α-cristobalite SiO2(101) with 4.9 single silanols per nm², band of the O-H stretch of OH bonded to Hf and Si (one mode per cell) at the reacting site after the step O-HfCl3* + NH3 → O-HfCl2(NH2)* + HCl (earlier: HfCl4 binds at O-H and loses Cl as HCl), 1.6 nm² cell / PBEsol (remark: not checked against measurements; the product may have lower forms; rough, from few k-points) / infrared intensity (per cell, summed over both in-plane directions) 210 km/mol
dissociative attachment of a free electron to SiFClI (gas phase, products SiFI⁻ and Cl) / CCSD(T)//ωB97X-D3(BJ) (remark: not checked against measurements) / thermochemical threshold energy at 0 K 1.64 eV
missing O atom near the interface of an Al2O3 film on GaN(0001), 4.7 Å into the amorphous Al2O3 from interface 2, the N face, (000-1), of GaN against Al2O3, at a site bonded to 3 Al, Fermi level at the VBM of GaN, against O2 molecules / r2SCAN (remark: one site in one model; not checked against measurements) / formation energy (charge +1) 4.02 eV / formation energy (charge 0) 6.39 eV
sublimation Cu4(C3F5O2)4(s) → Cu4(C3F5O2)4(g) (C3F5O2 has SMILES O=C([O-])C(F)(F)C(F)(F)F), molecular crystal, space group P-1, 2 formula units per primitive cell, an ordered model of a disordered crystal / PBE0-D4//rev-vdW-DF2 (remark: the same calculation in rev-vdW-DF2 missed its lab check on differences between like compounds; the crystal's bond lengths may be wrong, to judge by measurements) / static sublimation energy (no vibrations) 151.3 kJ/mol / sublimation enthalpy at 298 K 147.6 kJ/mol / D4 dispersion part of the static sublimation energy 174.7 kJ/mol